Computed values

crystal & symmetry & system & method & remark & result \\
\hline
cubic AlP & - & Li in an interstitial position, μi = μi(pure element) for every species & rev-vdW-DF2 with HSE06 band edges & a lower state may be missing; not checked against measurements & midgap formation energy -0.55 eV; ground-state defect charge for EF − EV = Eg/2 1 e \\
MgZnSe2 & P-4m2 & Rh on Zn's site, an ordered alloy, with the pure elements as reservoirs & DFT-HSE06 & a hybrid suits this metal reservoir poorly; not checked against measurements & midgap formation energy 2.08 eV; ground-state defect charge for EF − EV = Eg/2 0.00 e; energy of formation for net charge +1 with the electron chemical potential at the VBM 1.57 eV; energy of formation for net charge 0 with the electron chemical potential at the VBM 2.08 eV; energy of formation for net charge -1 with the electron chemical potential at the VBM 4.26 eV \\
rhombohedral LaAlO₃ & - & Rh on the La site, μi = μi(pure element) for every species & r²SCAN with HSE06 band edges & not checked against measurements & midgap formation energy 9.92 eV; ground-state defect charge for EF − EV = Eg/2 -1 e \\
InAl₃P₄ & No. 215 & Re on the In site, ordered alloy, under the most favorable growth conditions for the defect, Δμ_Re = -0.13 eV and Δμ_In = -0.1 eV relative to the elemental phases & r²SCAN with HSE06 band edges & not checked against measurements & midgap formation energy 2.72 eV \\
luzonite-type Ga₃AlAs₄ & - & Er on the Ga site, chemically ordered alloy, elemental reservoirs (Δμi = 0 for all species) & DFT-HSE06 & the guest's 4f shell is frozen; not checked against measurements & midgap formation energy -0.37 eV; ground-state defect charge for EF − EV = Eg/2 0.00 e; energy of formation for net charge 0 with the electron chemical potential at the VBM -0.37 eV \\
rhombohedral BaTiO₃ & - & Pd on the Ba site, μi = μi(pure element) for every species & r²SCAN with HSE06 band edges & not checked against measurements & midgap formation energy 7.65 eV; ground-state defect charge for EF − EV = Eg/2 0.00 e \\
BiSbTe₃ & No. 10 & Nb on the Bi site, chemically ordered alloy, elemental reservoirs (Δμi = 0 for all species) & r²SCAN+rVV10 with HSE06 band edges & an unsure finite-size correction; not checked against measurements & midgap formation energy 0.15 eV; ground-state defect charge for EF − EV = Eg/2 1 e \\
As₂Se₃ & No. 12 & Ba on the As site, at the 4i position with 6 Se nearest neighbours, average bond length 2.68 Å, with elemental reservoirs & r²SCAN+rVV10 with HSE06 band edges & not converged with the cell's size; not checked against measurements & midgap formation energy -3.15 eV; ground-state defect charge for EF − EV = Eg/2 -1 e \\
GaP & - & Te on the P site, μi = μi(pure element) for every species & DFT-HSE06 & not checked against measurements & midgap formation energy 0.94 eV; ground-state defect charge for EF − EV = Eg/2 1 e; energy of formation for net charge +1 with the electron chemical potential at the VBM -0.19 eV \\
GaAl₃P₄ & No. 215 & Ce on the Al site, chemically ordered alloy, elemental reservoirs (Δμi = 0 for all species) & r²SCAN with HSE06 band edges & not checked against measurements & midgap formation energy 0.83 eV; ground-state defect charge for EF − EV = Eg/2 0.00 e \\
Aurivillius-phase SrBi2Ta2O9 & Cmc21 & interstitial K, with the pure elements as reservoirs & rev-vdW-DF2 with HSE06 band edges & a lower state may be missing; not checked against measurements & midgap formation energy 0.42 eV; ground-state defect charge for EF − EV = Eg/2 1 e \\
MgZnO2 & Pmc21 & Rh on Mg's site, an ordered alloy, with the pure elements as reservoirs & r²SCAN with HSE06 band edges & not checked against measurements & midgap formation energy 6.32 eV; ground-state defect charge for EF − EV = Eg/2 1 e \\
rutile MgF₂ & No. 136 & Nb on the Mg site, μi = μi(pure element) for every species & r²SCAN with HSE06 band edges & not checked against measurements & midgap formation energy 3.46 eV; ground-state defect charge for EF − EV = Eg/2 1 e \\
cubic Y2O3 & Ia-3 & interstitial Co, with the pure elements as reservoirs & r²SCAN with HSE06 band edges & a lower state may be missing; not checked against measurements & midgap formation energy 2.18 eV; ground-state defect charge for EF − EV = Eg/2 1 e \\
In₄AsP₃ & No. 215 & Ag in an interstitial position, chemically ordered alloy, elemental reservoirs (Δμi = 0 for all species) & rev-vdW-DF2 with HSE06 band edges & a lower state may be missing; not checked against measurements & midgap formation energy 1.21 eV; ground-state defect charge for EF − EV = Eg/2 1 e \\
InAl₃As₄ & No. 215 & K on the In site, chemically ordered alloy, elemental reservoirs (Δμi = 0 for all species) & DFT-HSE06 & not checked against measurements & midgap formation energy 3.19 eV; ground-state defect charge for EF − EV = Eg/2 -1 e; energy of formation for net charge +1 with the electron chemical potential at the VBM 3.01 eV; energy of formation for net charge 0 with the electron chemical potential at the VBM 3.45 eV; energy of formation for net charge -1 with the electron chemical potential at the VBM 4.27 eV; energy of formation for net charge -2 with the electron chemical potential at the VBM 5.43 eV \\
α-GeSe & Pnma & Ba on Ge's site, with the pure elements as reservoirs & rev-vdW-DF2 with HSE06 band edges & not checked against measurements & midgap formation energy -3.26 eV; ground-state defect charge for EF − EV = Eg/2 0.00 e \\
Al7BN8 & Cm & W on B's site, an ordered alloy, with the pure elements as reservoirs & r²SCAN with HSE06 band edges & not checked against measurements & midgap formation energy 2.10 eV; ground-state defect charge for EF − EV = Eg/2 1 e \\
HfZrO₄ & No. 65 & Cd on the Zr site, μi = μi(pure element) for every species & DFT-HSE06 & a hybrid suits this metal reservoir poorly; not checked against measurements & midgap formation energy 7.82 eV; ground-state defect charge for EF − EV = Eg/2 -2 e; energy of formation for net charge -2 with the electron chemical potential at the VBM 13.17 eV \\
InAlP₂ & No. 115 & Ru in an interstitial position, μi = μi(pure element) for every species & r²SCAN with HSE06 band edges & a lower state may be missing; not checked against measurements & midgap formation energy 2.71 eV; ground-state defect charge for EF − EV = Eg/2 0.00 e \\
Ga₇AlAs₈ & No. 216 & Ge on the As site, ordered alloy, 16e Wyckoff site, 4-fold Ga coordination, average bond length 2.46 Å, chemical potentials of the pure elements & r²SCAN with HSE06 band edges & not checked against measurements & midgap formation energy 1.06 eV; ground-state defect charge for EF − EV = Eg/2 -1 e \\
galena (PbS) & - & Ge on the S site, μi = μi(pure element) for every species & DFT-HSE06 & a lower state may be missing; not checked against measurements & midgap formation energy 2.85 eV; ground-state defect charge for EF − EV = Eg/2 -2 e; energy of formation for net charge -1 with the electron chemical potential at the VBM 3.49 eV; energy of formation for net charge -2 with the electron chemical potential at the VBM 3.65 eV \\
ZrSiO4 & I41/amd & interstitial Mn, with the pure elements as reservoirs & rev-vdW-DF2 with HSE06 band edges & a lower state may be missing; not checked against measurements & midgap formation energy 2.94 eV; ground-state defect charge for EF − EV = Eg/2 2 e \\
zinc-blende InSb & F-43m & K on In's site, with the pure elements as reservoirs & r²SCAN+rVV10 with HSE06 band edges & an unsure finite-size correction; not converged with the cell's size; not checked against measurements & midgap formation energy 1.65 eV; ground-state defect charge for EF − EV = Eg/2 0.00 e \\
HfSiO4 & I41/amd & Pb on Hf's site, with the pure elements as reservoirs & rev-vdW-DF2 with HSE06 band edges & not checked against measurements & midgap formation energy 9.23 eV; ground-state defect charge for EF − EV = Eg/2 -1 e \\
baddeleyite (ZrO₂) & - & Pb on the Zr site, μi = μi(pure element) for every species & DFT-HSE06 & a hybrid suits this metal reservoir poorly; not checked against measurements & midgap formation energy 9.02 eV; ground-state defect charge for EF − EV = Eg/2 0.00 e; energy of formation for net charge 0 with the electron chemical potential at the VBM 9.02 eV; energy of formation for net charge -2 with the electron chemical potential at the VBM 15.10 eV \\
Al₂SbAs & No. 115 & Cl in an interstitial position, chemically ordered alloy, elemental reservoirs (Δμi = 0 for all species) & rev-vdW-DF2 with HSE06 band edges & a lower state may be missing; not checked against measurements & midgap formation energy 0.40 eV; ground-state defect charge for EF − EV = Eg/2 -1 e \\
Ge₄SeS₃ & No. 2 & Pd on the Ge site, ordered alloy, Wyckoff site 2i with 2 S and 1 Se neighbors at an average distance of 2.48 Å, chemical potentials of the pure elements & rev-vdW-DF2 with HSE06 band edges & not checked against measurements & midgap formation energy 0.69 eV; ground-state defect charge for EF − EV = Eg/2 -2 e \\
rhombohedral Bi2Te3 & R-3m & interstitial Mo, with the pure elements as reservoirs & r²SCAN+rVV10 with HSE06 band edges & a lower state may be missing; not checked against measurements & midgap formation energy 1.58 eV; ground-state defect charge for EF − EV = Eg/2 3 e \\
2H-MoTe₂ & - & Co on the Mo site, μi = μi(pure element) for every species & rev-vdW-DF2 with HSE06 band edges & not checked against measurements & midgap formation energy 1.86 eV; ground-state defect charge for EF − EV = Eg/2 0.00 e \\
CdTe & - & C on the Cd site, μi = μi(pure element) for every species & r²SCAN+rVV10 with HSE06 band edges & not checked against measurements & midgap formation energy 6.04 eV; ground-state defect charge for EF − EV = Eg/2 0.00 e \\
MgZn7Se8 & F-43m & Sn on Se's site, an ordered alloy, on the 16e site with 4 Zn neighbours at a mean 2.47 Å, with the pure elements as reservoirs & DFT-HSE06 & not checked against measurements & midgap formation energy 4.34 eV; ground-state defect charge for EF − EV = Eg/2 0.00 e; energy of formation for net charge +4 with the electron chemical potential at the VBM 1.65 eV; energy of formation for net charge +1 with the electron chemical potential at the VBM 3.10 eV; energy of formation for net charge 0 with the electron chemical potential at the VBM 4.34 eV; energy of formation for net charge -1 with the electron chemical potential at the VBM 6.03 eV \\